According to r2SCAN, an In atom (bonded to 4 O; to 5 O without the defect; 1.69 Å from the defect) at an O vacancy (charge +2; the missing O was bonded to 1 In, 1 Ga and 1 Zn; nearest metals In at 1.7 Å, Zn at 2.1 Å, Zn at 3.0 Å, Ga at 3.1 Å and Ga at 3.4 Å) in InGaZnO4 in the amorphous state (remark: not checked against measurements; a learned potential made the glass; includes a lasting rearrangement of the glass; without the cell's charged background, about 0.2 eV higher per unit of positive charge; with the core hole its sign may differ) has an initial-state ΔBE(In 1s) vs. the In mean in the defect-free film of 0.21 eV and an initial-state In 1s core-level shift (CLS) from the same atom's binding energy in the pristine structure of -0.18 eV. At the transition-state theory on HSE06-D3(BJ)//r2SCAN+rVV10 level, the reaction [C4H9S]* + MoCl5 → Cl* + [C4H9S]MoCl4 at a full inhibitor layer of butanethiol (bound by BuSH → C4H9S* + H*; 0.7 per nm²) on dehydrated a-SiO2 (1.4 free OH nm⁻², strained and exposed Si) (at a gas pressure of 10 Pa, in a 1.45 nm² simulation cell) (remark: not checked against measurements; an unconfirmed saddle; one patch of a glass that a learned potential made; the slab has a lower form; with estimated vibrations) shows a log10 of net reaction events per site per second at 250 °C, disregarding competing reactions of -1.4, a log10 of net reaction events per site per second at 400 °C, disregarding competing reactions of -1.4 and a log10 of net reaction events per site per second at 550 °C, disregarding competing reactions of -1.4. According to HSE06, a Co(i) center in monoclinic hafnia (charge +3, spin 1, about Ci symmetry, nucleus: Hf with 7 O at 2.02 to 2.22 Å and 1 Co at 2.59 Å, 2.59 Å from the atom with the most spin, mean of 2 alike) has a net unpaired spin inside the atomic Voronoi polyhedron of -0.001 electrons and an atomic d spin population ρd (PAW sphere) of -0.001 electrons. At the optB88-vdW//rev-vdW-DF2 level, the reaction of adsorbed cyclo[C(CHCH)CHCHCHCH] with adsorbed O to adsorbed cyclo[C(CHC)CHCHCHCH] and OH on Ru(10-11) (remark: not checked against measurements) shows a ΔrE for separately adsorbed species of 0.22 eV. According to RPBE//r2SCAN+rVV10, the reaction SiCl2(g) + H* → SiHCl2* (insertion in a surface bond) at a surface Si atom on hydrogen-terminated Si(001)-2×1 surface, in-plane strain +3.0% (positive = tensile) (surface cell area 2.51 nm²) (remark: not checked against measurements) has an adsorption energy before reaction (negative if bound) of 0.21 eV and an energy change on going from the separated reactants to the product of -1.10 eV. According to RPBE+D4, lattice diffusion of Ir in Ir (remark: the same calculation in r2SCAN missed its lab check) has a Q (formation + migration) of 5.40 eV. According to B3LYP-D4/C-PCM with no outer waters, [RuF2(OH)3(H2O)]- (solvent: water) (octahedral, S = 1) has a shortest Ru–F bond length of 1.962 angstrom, a greatest distance from Ru to a bonded F atom of 2.009 angstrom, a smallest Ru–O bond length to a hydroxido ligand of 1.926 angstrom, a longest Ru–O(hydroxide) bond length of 1.947 angstrom and a d(Ru–OH2) of 2.166 angstrom. At the DD-r2SCAN level, a V(Si) center in beta-silicon carbide (spin state with total moment 2 μB for defect charge 0 and 3 μB for defect charge -1, metastable form of the defect at charge 0) (remark: may be a broken-symmetry spin state; such values missed their lab check) shows a Franck–Condon relaxation energy in charge state 0 after a vertical transition from charge state -1 of 0.23 eV, an electron–phonon coupling strength (Huang–Rhys factor) in charge state 0, from the geometry of charge state -1 of 3.5, a ħω_eff, charge state q = 0, along the 0/-1 configuration coordinate of 55 meV, a Franck–Condon relaxation energy in charge state -1 after a vertical transition from charge state 0 of 0.23 eV, an electron–phonon coupling strength (Huang–Rhys factor) in charge state -1, from the geometry of charge state 0 of 3.5 and a ħω_eff, charge state q = -1, along the 0/-1 configuration coordinate of 55 meV. According to harmonic transition-state theory on r2SCAN+rVV10//rev-vdW-DF2, the elementary step *Al(CH3) + *H → *Al + *CH4 over Mo(321) (remark: the same calculation in rev-vdW-DF2 missed its lab check on barriers; a lower path, on which other bonds change too, may exist) has a log10 k_fwd (s⁻¹ per site, unit coverages) at 200 °C of -7.4, a log10 k_fwd (s⁻¹ per site, unit coverages) at 300 °C of -3.7, a log10 k_fwd (s⁻¹ per site, unit coverages) at 400 °C of -1.1 and a log10 of the reverse rate coefficient in s⁻¹ per surface site at 300 °C, for unit coverages of the reacting species of 0.7. According to DD-r2SCAN, an O(N) center in beta-silicon nitride (N site in a shell of 3 Si, mean radius 1.73 Å, charge states +1 and 0 with net moments of 0 μB and 1 μB respectively) (remark: one charge is never the lowest (negative U); one vibration describes it poorly; such barriers missed their lab check, and real ones can be far lower) has a hole capture barrier Eb (classical, CCD, initial charge state q = 0) of 1.26 eV. At the ωB97M-V//ωB97X-D3(BJ) level, gaseous YHCl2 (name: dichlorohydridoyttrium) shows a ΔE_relax (cation, neutral geometry → cation geometry) of -0.73 eV and an anion relaxation energy (E_relaxed − E_neutral geometry) of -0.12 eV.